DFT results

BiTb2Na3S6 (space group C2/m) by DFT (r2SCAN) => 5d orbital population per Tb atom (occupied states) 1.8, 6s orbital population per Bi atom (occupied states) 2.0, band center ε_6s − E_VBM of occupied Bi states -9.37 eV, 6p orbital population per Bi atom (occupied states) 2.1, 3p orbital population per S atom (occupied states) 4.9, band center ε_3p − E_VBM of occupied S states -1.65 eV
VCo2Pt8 (space group C2/m) by DFT (r2SCAN) => 3d orbital population per V atom (occupied states) 3.7, band center ε_3d − EF of occupied V states -2.38 eV, 3d orbital population per Co atom (occupied states) 7.6, band center ε_3d − EF of occupied Co states -2.64 eV, 5d orbital population per Pt atom (occupied states) 9.0, band center ε_5d − EF of occupied Pt states -3.73 eV
RhCu2SeS2 (space group C2/m) by DFT (r2SCAN) => 3p orbital population per S atom (occupied states) 4.6, band center ε_3p − EF of occupied S states -3.87 eV
AuTeBr (space group P21/c) by r2SCAN+rVV10 => 5d orbital population per Au atom (occupied states) 9.5, band center ε_5d − E_VBM of occupied Au states -3.98 eV, 5s orbital population per Te atom (occupied states) 1.9, band center ε_5s − E_VBM of occupied Te states -10.99 eV, 5p orbital population per Te atom (occupied states) 4.0, band center ε_5p − E_VBM of occupied Te states -2.64 eV
Pa2KCs2O7 (space group I4/mmm) by DFT (r2SCAN) => 5p orbital population per Cs atom (occupied states) 5.9, band center ε_5p − EF of occupied Cs states -6.95 eV, 3p orbital population per K atom (occupied states) 6.0, band center ε_3p − EF of occupied K states -11.99 eV, 6d orbital population per Pa atom (occupied states) 1.7, band center ε_6d − EF of occupied Pa states -2.65 eV
CsPOS2 (space group Immm) by r2SCAN+rVV10 => 3p orbital population per S atom (occupied states) 4.6, band center ε_3p − E_VBM of occupied S states -1.62 eV
CoRbCs2Cl6 (space group Fm-3m) by r2SCAN+U+rVV10 => 3p orbital population per Cl atom (occupied states) 5.6, band center ε_3p − E_VBM of occupied Cl states -1.36 eV
TaAm2ScO7 (space group Imma) by DFT (r2SCAN) => 3d orbital population per Sc atom (occupied states) 1.1, band center ε_3d − E_VBM of occupied Sc states -4.52 eV, 6d orbital population per Am atom (occupied states) 1.1, band center ε_6d − E_VBM of occupied Am states -5.06 eV, 5f orbital population per Am atom (occupied states) 6.3, band center ε_5f − E_VBM of occupied Am states -1.09 eV
RuFeYSi2 (space group I-4m2) by DFT (r2SCAN) => 3p orbital population per Si atom (occupied states) 3.0, band center ε_3p − EF of occupied Si states -3.66 eV
Co6Ge2Si (space group Amm2) by DFT (r2SCAN) => 3p orbital population per Si atom (occupied states) 3.1, band center ε_3p − EF of occupied Si states -5.01 eV
Nb5Zr (space group Cmmm) by DFT (r2SCAN) => 4d orbital population per Zr atom (occupied states) 3.0, band center ε_4d − EF of occupied Zr states -1.53 eV, 4d orbital population per Nb atom (occupied states) 4.3, band center ε_4d − EF of occupied Nb states -1.63 eV
CoY2La2 (space group C2/m) by DFT (r2SCAN) => 5d orbital population per La atom (occupied states) 2.4, band center ε_5d − EF of occupied La states -1.36 eV, 4f orbital population per La atom (occupied states) 0.1, band center ε_4f − EF of occupied La states -1.17 eV, 4d orbital population per Y atom (occupied states) 1.9, band center ε_4d − EF of occupied Y states -1.23 eV
Tl5Nb2S4Br9 (space group Immm) by r2SCAN+rVV10 => 6s orbital population per Tl atom (occupied states) 2.0, band center ε_6s − E_VBM of occupied Tl states -4.23 eV, 6p orbital population per Tl atom (occupied states) 0.8, 4d orbital population per Nb atom (occupied states) 3.9, 3p orbital population per S atom (occupied states) 4.1, 4p orbital population per Br atom (occupied states) 5.3
CuAgLi2Br4 (space group Pmn21) by r2SCAN+rVV10 => 4d orbital population per Ag atom (occupied states) 9.9, band center ε_4d − E_VBM of occupied Ag states -3.05 eV, 3d orbital population per Cu atom (occupied states) 9.9, band center ε_3d − E_VBM of occupied Cu states -0.48 eV, 4p orbital population per Br atom (occupied states) 5.6, band center ε_4p − E_VBM of occupied Br states -3.61 eV
Ga2SeS2 (space group Cc) by DFT (r2SCAN) => 4s orbital population per Ga atom (occupied states) 1.0, band center ε_4s − E_VBM of occupied Ga states -7.48 eV, 4p orbital population per Ga atom (occupied states) 1.7, 4p orbital population per Se atom (occupied states) 4.4, band center ε_4p − E_VBM of occupied Se states -2.78 eV, 3p orbital population per S atom (occupied states) 4.6
RuTmGe (space group Pnma) by DFT (r2SCAN) => 4p orbital population per Ge atom (occupied states) 2.8, band center ε_4p − EF of occupied Ge states -3.25 eV
Nb3TaTe8 (space group P-6m2) by r2SCAN+rVV10 => 5d orbital population per Ta atom (occupied states) 4.1, band center ε_5d − EF of occupied Ta states -2.44 eV, 4d orbital population per Nb atom (occupied states) 4.3, band center ε_4d − EF of occupied Nb states -2.36 eV, 5s orbital population per Te atom (occupied states) 1.8, band center ε_5s − EF of occupied Te states -11.20 eV
Ti2CrBa3O9 (space group C2/m) by r2SCAN+U => 5p orbital population per Ba atom (occupied states) 5.9, band center ε_5p − E_VBM of occupied Ba states -10.14 eV, 3d orbital population per Cr atom (occupied states) 4.0, band center ε_3d − E_VBM of occupied Cr states -2.95 eV, 3d orbital population per Ti atom (occupied states) 2.0, band center ε_3d − E_VBM of occupied Ti states -3.17 eV
zinc(II) carbonate (space group Pnma) by DFT (r2SCAN) => 3d orbital population per Zn atom (occupied states) 10, band center ε_3d − E_VBM of occupied Zn states -4.39 eV, 2p orbital population per C atom (occupied states) 1.4, band center ε_2p − E_VBM of occupied C states -6.58 eV, 2p orbital population per O atom (occupied states) 4.9, band center ε_2p − E_VBM of occupied O states -3.74 eV
In3Rh2NiY3 (space group P-62m) by DFT (r2SCAN) => 4d orbital population per Y atom (occupied states) 2.0, band center ε_4d − EF of occupied Y states -2.29 eV, 3d orbital population per Ni atom (occupied states) 8.9, band center ε_3d − EF of occupied Ni states -1.65 eV, 4d orbital population per Rh atom (occupied states) 8.5, band center ε_4d − EF of occupied Rh states -2.23 eV
ZrGeSe3S (space group Cmc21) by r2SCAN+rVV10 => 4d orbital population per Zr atom (occupied states) 2.8, 4s orbital population per Ge atom (occupied states) 1.6, band center ε_4s − E_VBM of occupied Ge states -8.09 eV, 4p orbital population per Ge atom (occupied states) 2.2, 4p orbital population per Se atom (occupied states) 4.3, band center ε_4p − E_VBM of occupied Se states -3.01 eV
ScHf2Rh3 (space group P4/mmm) by DFT (r2SCAN) => 3d orbital population per Sc atom (occupied states) 1.7, band center ε_3d − EF of occupied Sc states -2.79 eV, 5d orbital population per Hf atom (occupied states) 2.8, band center ε_5d − EF of occupied Hf states -3.39 eV, 4d orbital population per Rh atom (occupied states) 8.3, band center ε_4d − EF of occupied Rh states -3.35 eV
Sc2NiSi2 (space group C2/m) by DFT (r2SCAN) => 3d orbital population per Sc atom (occupied states) 1.9, band center ε_3d − EF of occupied Sc states -2.03 eV, 3d orbital population per Ni atom (occupied states) 8.9, band center ε_3d − EF of occupied Ni states -2.37 eV, 3p orbital population per Si atom (occupied states) 3.2, band center ε_3p − EF of occupied Si states -3.23 eV
C7H8N4 (space group P21212) by r2SCAN+rVV10 => 2p orbital population per C atom (occupied states) 2.7, band center ε_2p − E_VBM of occupied C states -4.98 eV, 1s orbital population per H atom (occupied states) 0.7, band center ε_1s − E_VBM of occupied H states -6.24 eV, 2p orbital population per N atom (occupied states) 3.4, band center ε_2p − E_VBM of occupied N states -4.15 eV
HfTiCu2Si4 (space group P4mm) by DFT (r2SCAN) => 3p orbital population per Si atom (occupied states) 2.9, band center ε_3p − EF of occupied Si states -3.57 eV
Fe3Y2B6 (space group Cmmm) by DFT (r2SCAN) => 4d orbital population per Y atom (occupied states) 2.0, band center ε_4d − EF of occupied Y states -3.52 eV, 3d orbital population per Fe atom (occupied states) 6.7, band center ε_3d − EF of occupied Fe states -2.77 eV, 2p orbital population per B atom (occupied states) 2.6, band center ε_2p − EF of occupied B states -4.07 eV
AlAu3Ca2Ge4 (space group P-4m2) by DFT (r2SCAN) => 4p orbital population per Ge atom (occupied states) 3.2, band center ε_4p − EF of occupied Ge states -3.58 eV
Ca2In9Sn (space group P4/mmm) by DFT (r2SCAN) => 5p orbital population per Sn atom (occupied states) 2.2, band center ε_5p − EF of occupied Sn states -3.40 eV
MnMgP2O7 (space group P-1) by r2SCAN+U => 3d orbital population per Mn atom (occupied states) 5.2, band center ε_3d − E_VBM of occupied Mn states -2.23 eV, 3p orbital population per P atom (occupied states) 1.1, band center ε_3p − E_VBM of occupied P states -6.61 eV, 2p orbital population per O atom (occupied states) 5.1, band center ε_2p − E_VBM of occupied O states -4.14 eV
InZnSrBa (space group F-43m) by DFT (r2SCAN) => 5p orbital population per In atom (occupied states) 3.3, band center ε_5p − EF of occupied In states -0.81 eV
Mn8N (space group P42/mnm) by DFT (r2SCAN) => 3d orbital population per Mn atom (occupied states) 5.5, band center ε_3d − EF of occupied Mn states -3.47 eV, 2p orbital population per N atom (occupied states) 4.4, band center ε_2p − EF of occupied N states -5.59 eV
Ta3Ti3Sb2 (space group R32) by DFT (r2SCAN) => 3d orbital population per Ti atom (occupied states) 3.0, band center ε_3d − EF of occupied Ti states -1.45 eV, 5d orbital population per Ta atom (occupied states) 4.3, band center ε_5d − EF of occupied Ta states -1.84 eV, 5s orbital population per Sb atom (occupied states) 1.4, band center ε_5s − EF of occupied Sb states -10.80 eV